r2SCAN+SOC run on CuCsF₃ [I4/mcm], neutral copper-site vacancy, 30-atom host supercell finished: near-Fermi-level density of states (DOS, window half-width ≈ 0.4 eV) = 0.299 states/eV per atom
r2SCAN+D3(BJ)-ATM run on RuMo₇N₈ [P3m1], fluorine atom occupying a nitrogen lattice site (site 4 of 4), 1 out of 16 finished: near-Fermi-level density of states (DOS, window half-width ≈ 0.4 eV) = 0.387 states/eV per atom
optB88-vdW run on TiV5Sb2 [P-4m2], Si substituting for Sb, 1 in 8 finished: near-Fermi-level density of states (DOS, window half-width ≈ 0.4 eV) = 1.162 states/eV per atom
SCAN run on W₈NbTa₃ [P3m1] finished: near-Fermi-level density of states (DOS, window half-width ≈ 0.4 eV) = 0.473 states/eV per atom
rev-vdW-DF2 run on InRhLa [P31m], neutral indium-site vacancy, 27-atom host supercell finished: near-Fermi-level density of states (DOS, window half-width ≈ 0.4 eV) = 0.717 states/eV per atom
HSE06 run on Al₃Cu₇Ru₂ [P3m1], zinc atom occupying a copper lattice site (next to 4 Al and 10 Cu), 3.57% Zn-doped finished: near-Fermi-level density of states (DOS, window half-width ≈ 0.4 eV) = 0.327 states/eV per atom
HSE06 run on MoPt12In3 [P4/mmm], neutral Pt vacancy (site 2 of 5), 32-atom cell finished: near-Fermi-level density of states (DOS, window half-width ≈ 0.4 eV) = 0.471 states/eV per atom
r2SCAN+SOC run on TcCsCl₆ [R3̄m], neutral technetium interstitial, 32-atom host supercell finished: near-Fermi-level density of states (DOS, window half-width ≈ 0.4 eV) = 0.945 states/eV per atom
TASK run on Zr₂Al₄C₅ [C2/m], bromine atom occupying a carbon lattice site (next to 6 Zr), 1 out of 15 finished: near-Fermi-level density of states (DOS, window half-width ≈ 0.4 eV) = 0.144 states/eV per atom
LDA run on Ti3Mo2Si3C8 [P3m1] finished: near-Fermi-level density of states (DOS, window half-width ≈ 0.4 eV) = 0.355 states/eV per atom
r²SCAN run on CoRuWSi₃ [Pmm2] finished: near-Fermi-level density of states (DOS, window half-width ≈ 0.4 eV) = 0.398 states/eV per atom
LDA run on FeHfB₄ [Cmmm] finished: near-Fermi-level density of states (DOS, window half-width ≈ 0.4 eV) = 0.352 states/eV per atom
PBEsol run on Nb₂Zr₃Hf₃N₈ [C2/m], neutral carbon interstitial, 48-atom host supercell (remark: doubtful: it relaxed to a cell whose proportions differ from the given one's by over 8%) finished: near-Fermi-level density of states (DOS, window half-width ≈ 0.4 eV) = 0.309 states/eV per atom
LDA run on Y2SbTe [P4/mmm], Ge substituting for Sb, 1 in 8 finished: near-Fermi-level density of states (DOS, window half-width ≈ 0.4 eV) = 0.326 states/eV per atom
PBEsol run on pyrite-type IrS₂ finished: near-Fermi-level density of states (DOS, window half-width ≈ 0.4 eV) = 0.669 states/eV per atom
r²SCAN run on A15 IrNb₃, lithium atom occupying an iridium lattice site, 1 out of 8 finished: near-Fermi-level density of states (DOS, window half-width ≈ 0.4 eV) = 0.729 states/eV per atom
LDA run on GaPt₃Sr₂Si₄ [P4̄m2], neutral antisite gallium on the silicon sublattice (site 3 of 3), 30-atom host supercell finished: near-Fermi-level density of states (DOS, window half-width ≈ 0.4 eV) = 0.375 states/eV per atom
r2SCAN+D3(BJ)-ATM run on Y5Zr3N8 [R-3m] finished: near-Fermi-level density of states (DOS, window half-width ≈ 0.4 eV) = 0.205 states/eV per atom
r²SCAN run on Al₇Cu₂Co₅ [P4/mmm] finished: near-Fermi-level density of states (DOS, window half-width ≈ 0.4 eV) = 0.380 states/eV per atom
optB88-vdW run on Ta₅HfC₅ [C2/m] finished: near-Fermi-level density of states (DOS, window half-width ≈ 0.4 eV) = 0.332 states/eV per atom
r²SCAN run on InNbTi₂ [P4/mmm] finished: near-Fermi-level density of states (DOS, window half-width ≈ 0.4 eV) = 1.014 states/eV per atom
PBEsol run on AlFe₃Y₂ [P6₃/mmc] finished: near-Fermi-level density of states (DOS, window half-width ≈ 0.4 eV) = 0.987 states/eV per atom, spin polarisation of the electronic states near the Fermi level = -28.63 %, largest single-site spin moment (m_max) = 1.597 Bohr magnetons
PBEsol run on Rh2Al5 [P63/mmc], Ga substituting for Al (next to 6 Al and 6 Rh), 1 in 20 finished: near-Fermi-level density of states (DOS, window half-width ≈ 0.4 eV) = 0.179 states/eV per atom
rMS-RPBEl run on Ta2WMo [Fm-3m], neutral W vacancy, 32-atom cell finished: near-Fermi-level density of states (DOS, window half-width ≈ 0.4 eV) = 0.777 states/eV per atom